Computed values

PBEsol run on Σ65 (810)[001] symmetric tilt grain boundary in fcc Cu (remark: not checked against measurements; a lower structure may exist; may depend on the cell's size) finished: work of separation = 3.03 J/m²
PBEsol run on Σ89 (850)[001] symmetric tilt grain boundary in fcc Ir (remark: not checked against measurements) finished: work of separation = 4.89 J/m²
PBEsol run on Σ3 [11̄0] asymmetric tilt grain boundary with (445̄)/(2̄2̄7) boundary planes in fcc Rh (remark: not checked against measurements) finished: work of separation = 4.21 J/m²